Calculated properties

With r2SCAN on r2SCAN+rVV10 geometries, we obtain for the reaction Hf-O + HCl → Hf-Cl + H-O of one molecule with one Hf-O bond in Hf2Si2O5N2 glass (scissile bond of 1.96 Å chosen to give a low-energy product, attacked Hf center 6-fold coordinated by O, departing O 2-fold by Hf with a bond angle of 147°) (remark: the same calculation in r2SCAN+rVV10 missed its lab check on reaction energies; a learned potential made the glass; other bonds change too; the search is unsure in glasses with a metal; the molecule splits at another bond first; the attacked bond doesn't fully break) an overall reaction energy from the free gas molecule and guest-free glass to the product (negative if downhill) of -1.51 eV. Calculations on an O atom (bonded to 3 Ga at 1.85 to 1.99 Å) in amorphous gallium zinc oxide with an atomic Ga:Zn ratio of 5:1 (defect-free, melt-quenched sample 5) with LAK on r2SCAN geometries (remark: such values missed their lab check; a learned potential made the glass) yield a ¹⁷O quadrupolar coupling constant C_Q of 5.97 MHz. Calculations on amorphous Ni55W45 with one Ni atom replaced by Bi (averaged over sites) with r2SCAN meta-GGA (remark: not checked against measurements; a learned potential made the glass) yield a substitution energy relative to bulk Bi and bulk Ni of 2.65 eV. Calculations on solid Ru(C20H28) (C20H28 has SMILES CC(C)(C)C([c-]1cccc1)C([c-]1cccc1)C(C)(C)C) (molecular crystal, space group Pbca, 8 formula units per primitive cell) with r2SCAN+rVV10//rev-vdW-DF2 (remark: the same calculation in rev-vdW-DF2 missed its lab check on differences between like compounds) yield an electronic energy change on sublimation (no vibrational terms) of 134.5 kJ/mol and a heat of sublimation at 298 K (approximated as static energy − 2RT) of 129.5 kJ/mol. With RPBE at r2SCAN's lattice, we obtain for the P–C complex (P_Si–C_Si) in 3C-SiC (3C polytype, charge +1, Cs symmetry, local vibrational mode: the 3rd highest of 6, mostly of atoms other than the defect's C and P, in a phonon gap) (remark: its lab check passed, but had no case like this) a harm. freq. of 713 cm⁻¹. With rev-vdW-DF2, we obtain for an ordered monolayer of the carboxylic acid C5H10O2 (R-COOH → RCOO* + ½ H2, R = butyl) on pristine Pd(111) (coverage 4.36 molecules nm⁻², 2 per surface cell) (remark: not checked against measurements; r2SCAN+rVV10's magnetism here may be an artefact) a SAM formation energy per molecule vs the unfunctionalized surface and gas-phase precursor (negative if exothermic) of -0.64 eV, a ΔE_rxn per unit area (vs uncoated surface + gas, negative if exothermic) of -2.8 eV/nm² and a surface work function prior to functionalisation of 5.56 eV. Calculations on the Ti–C complex (Ti_Hf–C_O) in monoclinic HfO2 (charge +1, spin 1/2, on the O site with 3 Hf at a mean 2.08 Å, about C1 symmetry, nucleus: Hf with 6 O at 2.03 to 2.24 Å and 1 C at 2.68 Å, 2.68 Å from the atom with the most spin) with PBEsol on HSE06 geometries (remark: this charge is never the stable one) yield a N↑ − N↓ in the atom's Voronoi cell of 0.016 electrons. Calculations on a Zn atom (neighbours O at 2.03, 2.07, 2.19 and 2.21 Å; H at 1.65 Å; nearest metal Zn at 3.07 Å; 1.65 Å from the defect) at two interstitial H from a split H2 (charge 0; as one H on metal and a hydroxyl; the metals nearest to either H are Zn at 1.6 Å, Zn at 2.4 Å, In at 2.5 Å, Zn at 2.6 Å and In at 2.7 Å) in amorphous indium zinc oxide with an atomic In:Zn ratio of 2:1 with HSE06 on r2SCAN geometries (remark: such values missed their lab check; a learned potential made the glass) yield a C_Q (e²qQ/h) of ⁶⁷Zn of 15.6 MHz and a η_Q of 0.82.